Calculated properties

r2SCAN+rVV10 with HSE06 band edges gives Cu₂ZnGeS₄(001) (I-42m) on a ZnGeN₂(010) (Pna2₁) substrate a valence band offset of Cu₂ZnGeS₄ with respect to ZnGeN₂ of 0.714 eV and a conduction band offset of Cu₂ZnGeS₄ with respect to ZnGeN₂ of -0.889 eV.
r2SCAN+rVV10 with HSE06 band edges predicts that the ZrPtGe(001) (Pnma)/NaYS₂(0001) (R-3m) interface (remark: this method failed a lab check: a barrier's change between two metals on one substrate) has a Schottky barrier to the conduction band of 0.601 eV and a Schottky barrier to the valence band of 2.58 eV.
DFT-r2SCAN gives ReW deposited on a-Al₂O₃ (remark: a learned potential made the glass; this method failed a lab check: effective work function on HfO₂) a Φm,eff of 4.03 eV.
r2SCAN+rVV10 gives a Ca(100) (Fm-3m)/Ca₂Sn(001) (Pnma) stack (remark: this method failed a lab check: work of separation) a work of separation (WoS) of 0.927 J m-2.
r2SCAN+rVV10 predicts that Pm-3m HfRu(100) on F-43m ScPtSb(100), fit 3 (remark: this method failed a lab check: work of separation) has a work of separation (WoS) of 2.91 J m-2.
r2SCAN+rVV10 predicts that a CoPt(100) (P4/mmm)/Y₂O₃(110) (Ia-3) stack (remark: this method failed a lab check: work of separation) has a work of separation (WoS) of 1.91 J m-2.
r2SCAN+rVV10 with HSE06 band edges gives SrZrO₃(010) (Pnma) on a PbS(100) (Fm-3m) substrate a valence band offset of SrZrO₃ with respect to PbS of -2.96 eV and a conduction band offset of SrZrO₃ with respect to PbS of 1.90 eV.
r2SCAN+rVV10 gives a MnTe(11-20) (P6₃/mmc)/BeS(110) (F-43m) stack, coincidence cell 2 a work of separation (WoS) of 0.418 J m-2, a minimum distance across the interface d_min of 2.50 Å and an interfacial dipole of 0.0825 eV.
DFT-r2SCAN gives ThTaN₃ (Pnma, orthorhombic) a D_calc of 11.54 g/cm^3, an energy above the convex hull of competing phases of -174 meV per atom and an E_coh of 7.36 eV atom⁻¹.
DFT-r2SCAN gives CaF2-type cobalt disilicide a r2SCAN work of adhesion to Al(111) of 1.88 J m-2, an interfacial energy with Al(111) (r2SCAN) of 0.74 J m-2 and a wetting ratio with the aluminum (111) surface calculated using the r²SCAN meta-GGA of 1.00.
r2SCAN+rVV10 predicts that Ir(111) on TiO2-ended SrTiO3(001) (cubic perovskite structure) (remark: this method failed a lab check: a work of adhesion's change between two substrates) has an interfacial cleavage energy of 1.52 J m-2, a work of adhesion (capped at twice the metal surface energy) of 1.52 J m-2 and a θc of 118 degrees.
r2SCAN+rVV10 with HSE06 band edges predicts that Sc₂Te₃(001) (Fddd) on a BaSnO₃(110) (Pm-3m) substrate has a valence band offset of Sc₂Te₃ with respect to BaSnO₃ of 3.38 eV and a conduction band offset of Sc₂Te₃ with respect to BaSnO₃ of 1.12 eV.